Task: estimate the transition-state theory on optB88-vdW//r2SCAN+rVV10 result for the reaction O-H* + Ru(acac)2(CO)2 → O-Ru(acac)(CO)2* + Hacac (Ru(acac)2(CO)2 = bis(acetylacetonato)dicarbonylruthenium) at a full inhibitor layer of acetic acid (bound by AcOH + OH* → C2H3O2* + H2O; 0.7 per nm²) on methylated a-SiO2 (SiOCH model) with 2.8 Si-CH3 and 1.4 OH per nm² (1.45 nm² supercell, gas pressure 10 Pa) (remark: not checked against measurements; crowded by its periodic images; from a constrained structure, not a true saddle; one patch of a glass that a learned potential made; the slab may have a lower form; the top may be a constrained point on the way into the layer; with estimated vibrations).
Answer: log10 of net reaction events per site per second at 150 °C, disregarding competing reactions -13.1, log10 of net reaction events per site per second at 250 °C, disregarding competing reactions -11.0 and log10 of net reaction events per site per second at 350 °C, disregarding competing reactions -9.7

Q: What does transition-state theory on r2SCAN+rVV10 give for the reaction C2H5S2* → C2H5S* + S* at a full inhibitor layer of 1,2-ethanedithiol (bound by ethanedithiol → C2H5S2* + ½ H2; 6.1 per nm²) on bare copper(111) (A = 1.48 nm² per cell) (remark: this method missed its lab check on layers' densities and losses; a surface atom is also pulled from its site; the product can fall back, so it assumes a further step that takes 1 s; the products may lie far above their lowest places; with estimated vibrations)?
A: The log10 of net reaction events per site per second at 150 °C, disregarding competing reactions is -8.9, the log10 of net reaction events per site per second at 250 °C, disregarding competing reactions is -7.2, the log10 of net reaction events per site per second at 350 °C, disregarding competing reactions is -6.1 and the log10 of net reaction events per site per second at 450 °C, disregarding competing reactions is -5.3.

Q: What does transition-state theory on rev-vdW-DF2//r2SCAN+rVV10 give for the reaction [C4H9S]* + ZrCl4 → Cl* + [C4H9S]ZrCl3 at a full inhibitor layer of butanethiol (bound by BuSH + OH* → C4H9S* + H2O; 3.3 per nm²) on amorphous HfO2 with 6.7 OH per nm² (1.19 nm² cell, gas at 10 Pa) (remark: not checked against measurements; in the adsorbed product the ligand only bridges to the surface; no saddle was found; one patch of a glass that a learned potential made; the products lie above the transition state; with estimated vibrations)?
A: The log10 of net reaction events per site per second at 150 °C, disregarding competing reactions is 1.9, the log10 of net reaction events per site per second at 250 °C, disregarding competing reactions is 3.2 and the log10 of net reaction events per site per second at 350 °C, disregarding competing reactions is 3.6.

Q: What does transition-state theory on r2SCAN+rVV10 give for the reaction [C6H5N]H* + TiBr4 → [C6H5N]TiBr3* + HBr at a full inhibitor layer of aniline (bound by aniline → C6H6N* + ½ H2; 4.5 per nm²), less one molecule per cell, on bare TiN(100) slab (1.78 nm² supercell, gas pressure 10 Pa) (remark: not checked against measurements; from a constrained structure, not a true saddle; the top may be a constrained point on the way into the layer; with estimated vibrations)?
A: The log10 of net reaction events per site per second at 250 °C, disregarding competing reactions is -0.9, the log10 of net reaction events per site per second at 400 °C, disregarding competing reactions is -0.9 and the log10 of net reaction events per site per second at 550 °C, disregarding competing reactions is -0.9.

Q: What does transition-state theory on optB88-vdW//r2SCAN+rVV10 give for the reaction HfCl4 → HfCl3* + Cl* at a full inhibitor layer of (dimethylamino)dimethyl(3,3,3-trifluoropropyl)silane (bound by SiMe2(C2H4CF3)(NMe2) → SiC7H15NF3* + ½ H2; 1.9 per nm²), less one molecule per cell, on bare Ru(0001) (1.57 nm² cell, gas at 10 Pa) (remark: not checked against measurements; an unconfirmed saddle; the inhibitors move aside, over an unknown barrier; the product can fall back, so it assumes a further step that takes 1 s; with estimated vibrations)?
A: The log10 of net reaction events per site per second at 150 °C, disregarding competing reactions is -0.8, the log10 of net reaction events per site per second at 250 °C, disregarding competing reactions is -0.6 and the log10 of net reaction events per site per second at 350 °C, disregarding competing reactions is -0.4.

Task: estimate the transition-state theory on optB88-vdW//r2SCAN+rVV10 result for the reaction Hf(MeCp)2Me(OMe) → Hf(MeCp)2(OMe)* + Me* (Hf(MeCp)2Me(OMe) = methoxo(methyl)bis(methylcyclopentadienyl)hafnium) at a full inhibitor layer of butanethiol (bound by BuSH → C4H9S* + ½ H2; 6.1 per nm²) on bare tungsten(110) (1.48 nm² supercell, gas pressure 10 Pa) (remark: not checked against measurements; from a constrained structure, not a true saddle; the final products' energy is unknown; with estimated vibrations).
Answer: log10 of net reaction events per site per second at 150 °C, disregarding competing reactions -87.1, log10 of net reaction events per site per second at 250 °C, disregarding competing reactions -71.5 and log10 of net reaction events per site per second at 350 °C, disregarding competing reactions -60.8